Calculated properties

Compound, Symmetry, System, Functional, Remark, Result
gaseous Mg(OAc)2, -, name: bis(acetato)magnesium, binary-encounter-Bethe (BEB) theory on G0W0 levels//ωB97X-D3(BJ), not checked against measurements, Maxwell-averaged electron ionisation rate coefficient ⟨σv⟩ at Te = 2 eV 2e-16 m³/s; Maxwell-averaged electron ionisation rate coefficient ⟨σv⟩ at Te = 3 eV 2.1e-15 m³/s; Maxwell-averaged electron ionisation rate coefficient ⟨σv⟩ at Te = 5 eV 1.7e-14 m³/s; Maxwell-averaged electron ionisation rate coefficient ⟨σv⟩ at Te = 10 eV 1e-13 m³/s
a Ge vacancy near the interface of SiO2 on Si0.75Ge0.25(110) strained to Si, -, "8.7 Å into the Si0.75Ge0.25 from interface 1, at a site bonded to 2 Ge + 2 Si", r²SCAN, one site in one model; the same calculation in HSE06 missed its lab check, "ε(0/-1) − E_VBM, Si0.75Ge0.25 0.25 eV"
IrAl, #221, "(111) cleavage, complementary Al- and Ir-terminated surfaces, initial interplanar distance 0.86 Å at the cleavage plane", r2SCAN+rVV10 on r2SCAN geometries, not checked against measurements; r2SCAN probably overstates the clean faces' magnetism, Griffith work of fracture after relaxation in a 1×1 in-plane cell (both fracture surfaces together) 5.67 J m-2; unrelaxed work of separation (both surfaces combined) 6.26 J m-2; σ_max of the rigid traction–separation curve (estimated at the r²SCAN peak position) 36.2 GPa
amorphous In-Zn-O with In:Zn = 2:1, -, "In atom (with a share of the trapped electrons; neighbours O at 2.14, 2.21, 2.22 and 2.32 Å; nearest metal In at 2.97 Å; 3.24 Å from the defect) at interstitial H (charge -1; as a hydroxyl; nearest metals Zn at 2.5 Å, Zn at 2.6 Å, In at 2.7 Å, In at 2.8 Å and In at 2.9 Å)", r²SCAN, "a learned potential made the glass; metals trap two of the electrons, and in HSE06 such forms are almost never as stable as charge +1; includes a lasting rearrangement of the glass", Δns in the atomic sphere relative to the same atom without the defect 0.09
amorphous Ga-Zn-O with Ga:Zn = 1:2, -, "Zn atom (neighbours O at 1.93, 2.00 and 2.01 Å; H at 1.59 Å; nearest metal Zn at 2.74 Å; 1.59 Å from the defect) at an O vacancy holding one H (charge -1; as H on metal; the missing O was bonded to 1 Ga and 3 Zn; nearest metals Ga at 1.7 Å, Zn at 1.9 Å, Zn at 2.1 Å, Zn at 2.3 Å and Ga at 3.5 Å)", r²SCAN, "such values missed their lab check; a learned potential made the glass; metals trap two of the electrons, and in HSE06 such forms are almost never as stable as charge +1", C_Q(⁶⁷Zn) -11.7 MHz; quadrupolar asymmetry 0.43
gas-phase ligand exchange Ir(acac)(cod) + AlI3 → Ir(cod)I + Al(acac)I2, -, "acac: acetylacetonate, cod: 1,5-cyclooctadiene", PW6B95-D3(BJ)//ωB97X-D3(BJ), not checked against measurements, enthalpy change at 298 K from the separated reactants to the singlet activated complex of step 2 of 2 -134.6 kJ mol⁻¹
"Si(111), with one OH on each top Si atom", -, "removal of one surface atom as Si(g), 1.15 nm² cell", rev-vdW-DF2//r2SCAN+rVV10, not checked against measurements; an upper bound, "ΔE_removal at the most favorable site found, with any ligands drawn from the surface 6.67 eV"
"Hf0.5Zr0.5O2 (orthorhombic, (100) orientation) on SiO2 (amorphous)", -, Si atom (bonded to 4 O at 1.53 to 1.78 Å; 2.6 Å from the defect's centre; 3.3 Å into the amorphous SiO2 from the interface) at an O vacancy (charge +2; 3.0 Å into the amorphous SiO2 from the interface) in a stack, r2SCAN ΔSCF on HSE06 geometries, atoms' shifts narrowly missed their lab check; one small model of the interface; the alloy is an ordered stand-in; the frozen core made Si's shifts 12% too large in test molecules, ΔBE(Si 2p) vs. the interior mean of defect-free amorphous SiO2 1.82 eV
H-passivated GaN(000-1), -, "reaction Zn(C2H5)2(g) + H* → ZnC2H5* + C2H6(g) (exchange with a surface group; the molecule's C atom bonds to the surface group's H atom, and the rest of the molecule stays on the surface) at a surface N atom, three out of four top-layer atoms carry H, 1.05 nm² simulation cell", HSE06-D3(BJ)//r2SCAN+rVV10, not checked against measurements, "Ea (relative to the adsorbed state) 1.17 eV; TS energy vs. separated reactants -0.24 eV; activation energy of the reverse reaction starting from the adsorbed products 1.07 eV; Ea,overall incl. desorption (largest energy increase from any state to a later one) 1.17 eV"
OH-terminated α-cristobalite SiO2(101) bearing 4.9 single Si–OH groups per square nanometer, -, "O atom (in CH3O3Zn; bonded to O and Zn; accepting an H bond from O) of the adsorbed product of the step O-ZnMe* + O3 → O-Zn(OOOMe)* (earlier: ZnMe2 binds at O-H and loses Me as CH4), adsorbed at a surface density of 0.61 × 10¹⁴ per cm²", r2SCAN ΔSCF on r2SCAN+rVV10 geometries, "not checked against measurements; the product may have lower forms; less sure, as electrons probably drifted into a level that the hole pulls down", O 1s core-level shift with respect to O bound to another O in gaseous O3 -3.77 eV; final-state contribution to the O 1s core-level shift relative to O bonded to O in gas-phase O3 -1.72 eV
transition state of the gas-phase abstraction Mo((CH3)3CN)2Cl2 + CH3 → Mo(CH3C(CH2)(CH3)N)((CH3)3CN)Cl2 + CH4, -, doublet pathway, ωB97X-D3(BJ), -, imaginary frequency ν‡ (absolute value) 1841 1/cm; total Hirshfeld charge of the reactant 1 fragment 0.02 e; net spin population on the first reactant fragment 0.51
ferroelectric orthorhombic HfO2, -, "strontium-fluorine pair (Sr(Hf)–F(O)), charge 0, spin 1/2, on the O site with 3 Hf at a mean 2.10 Å, about C1 symmetry, nucleus: Hf with 7 O at 2.02 to 2.27 Å, 2.08 Å from the atom with the most spin", HSE, this charge is never the stable one; the electron may be partly the host's own, Voronoi spin population of the atom -0.014 electrons; s-projected spin magnetization within the atom's PAW sphere -0.001 electrons; p-projected spin magnetization within the atom's PAW sphere -0.001 electrons; d-orbital spin population in the atom's PAW sphere -0.013 electrons
reaction RuCl2(CO)3(g) + Al(CH3)3(g) → RuAl(s) + 1/2 C2H6(g) + 2 CH3Cl(g) + 3 CO(g), -, -, ωB97M-V with measured sublimation enthalpies and rev-vdW-DF2's formation energy of the solid, this method missed its lab check, ΔrH(298 K) -0.20 eV
the reaction AlI3* → AlI2* + I* on Al/Rh-terminated RhAl(110), -, -, harmonic transition-state theory on rev-vdW-DF2, "this method missed its lab check on barriers; it probably has a faster way to split; no saddle, as the path falls straight to the products", log10(kf/s⁻¹) at 200 °C 12.3; log10(kf/s⁻¹) at 300 °C 12.2; log10(kf/s⁻¹) at 400 °C 12.2
pristine β-Si3N4(0001), -, "band of the antisymmetric Si-N stretch of N bonded to three Si (mixed with the skeletal bend at Si bonded to three C and N; the higher in wavenumber of 2 such; one mode per cell) at the reacting site after the step SiMe3(NMe2) → SiMe3* + NMe2*, lateral cell size 1.5 nm²", GGA-PBEsol, the product may have lower forms, average length of the stretching bonds 1.754 Å
decomposition of surface-bound MoOCl3 to surface-bound MoCl3 and O on Mo(110) with 14.3 coadsorbed Al atoms per nm², -, simulation cell of 1.12 nm² in the surface plane, harmonic transition-state theory on rev-vdW-DF2, "this method missed its lab check on clean surfaces' barriers; it may split as it lands; may be too fast, as any rise to the separated fragments isn't counted; further bonds break past the saddle", log10(kf/s⁻¹) at 200 °C 9.7; log10(kf/s⁻¹) at 300 °C 10.3; log10(kf/s⁻¹) at 400 °C 10.6
a-InGaZnO (In:Ga:Zn = 1:4:1), -, "Ga atom (bonded to 5 O; to 4 O without the defect; 1.63 Å from the defect) at an O vacancy (charge +2; the missing O was bonded to 2 Ga and 1 Zn; nearest metals Ga at 1.6 Å, Ga at 2.4 Å, Zn at 2.7 Å, Ga at 3.0 Å and Ga at 3.5 Å)", r²SCAN, "not checked against measurements; a learned potential made the glass; includes a lasting rearrangement of the glass; without the cell's charged background, about 0.2 eV higher per unit of positive charge; with the core hole its sign may differ", "ΔEB(Ga 1s, initial state) with respect to the pristine-film Ga average 0.64 eV; Ga 1s BE shift (initial state only, same atom, defective minus pristine) 0.78 eV"
bixbyite In2O3, Ia-3, "Ga on In's site next to Zn on In's site, charge 0, spin 1/2, on the In site with 6 O at a mean 2.18 Å and the In site with 6 O at a mean 2.19 Å, about C1 symmetry, nucleus: In with 6 O at 2.13 to 2.27 Å, 4.83 Å from the atom with the most spin", HSE, "a lower, rearranged state exists; the isotropic part lacks core polarization", A(¹¹⁵In) principal value (smallest in magnitude) -25.1 MHz; A(¹¹⁵In) principal value (second largest in magnitude) -28.5 MHz; principal ¹¹⁵In hyperfine coupling constant of largest magnitude -28.6 MHz
zinc-blende InP, #216, "phosphorus-cadmium pair (P(In)–Cd(In)), charge +1, atom: In with 4 P at 2.54 to 2.66 Å, 4.1 Å from the defect", PBEsol ΔSCF on r2SCAN geometries, "such values missed their lab check, which had only other elements; one k-point can split like atoms by about 0.3 eV", In 3d core-level binding energy shift from the defect-free crystal 0.35 eV
C on O's site with added H near the interface of amorphous SiO2 on amorphous InGaZnO4 (model 2), -, 1.9 Å into the amorphous InGaZnO4 from interface 1, r²SCAN, one site in one model; includes a wider rearrangement of the stack; an unsure charge correction; not checked against measurements, "Eb(H) at constant q = +4 (vs. free H atom, Eb > 0 means bound) 1.42 eV"
the gas-phase abstraction Cu(iPr-amd) + NH2 → Cu(CH3CH(CH3)NC(CH2)NCH(CH3)CH3) + NH3, -, "iPr-amd: N,N'-diisopropylacetamidinate", transition-state theory with Eckart tunneling on PW6B95-D3(BJ)//ωB97X-D3(BJ), "not checked against measurements; overstated, as the saddle lies below the reactants; the pair may be trapped as a complex", log10 of the high-pressure-limit rate constant (cm³ molecule⁻¹ s⁻¹) at 100 °C -14.2; log10 of the high-pressure-limit rate constant (cm³ molecule⁻¹ s⁻¹) at 200 °C -14.3; log10 of the high-pressure-limit rate constant (cm³ molecule⁻¹ s⁻¹) at 300 °C -14.3; log10 of the high-pressure-limit rate constant (cm³ molecule⁻¹ s⁻¹) at 400 °C -14.3
amorphous Ga-Zn-O with Ga:Zn = 2:1, -, "O atom (bonded to 3 Ga; 3.98 Å from the defect) at interstitial H (charge -1; as H on metal; nearest metals Zn at 1.6 Å, Zn at 1.7 Å, Zn at 2.8 Å, Ga at 3.0 Å and Zn at 3.1 Å)", r²SCAN, "not checked against measurements; a learned potential made the glass; usually not the lowest form at this charge; without the cell's charged background, about 0.2 eV higher per unit of positive charge; with the core hole its sign may differ", "ΔEB(O 1s, initial state) with respect to the pristine-film O average -0.43 eV; O 1s BE shift (initial state only, same atom, defective minus pristine) -0.04 eV"
bilayer of GaSe-type GaInSe2 (Se-Ga-In-Se from the bottom) in AbbA BccB stacking, -, "site order: bottom to top, uppercase = anion", r2SCAN+rVV10, not checked against measurements, potential step (top vacuum minus bottom vacuum) -505.1 mV; bottom-to-top interlayer electron transfer Δn 0.11 ×10¹² cm⁻²
Si44O66 model of amorphous SiOₓ with x = 1.5, -, "one HF molecule, energetically preferred site in one glass model, centered 2.42 Å from the nearest atom of the unperturbed network, closest approach H–O at 1.48 Å, guest at rest", r2SCAN+rVV10, the glass is a bond-switching model, atoms-in-molecules (AIM) net molecular charge -0.06 e; molecular bond distance d_mol 0.984 Å; maximum displacement d_max of any glass atom 0.06 Å; strain energy E_strain of the host glass 0.10 eV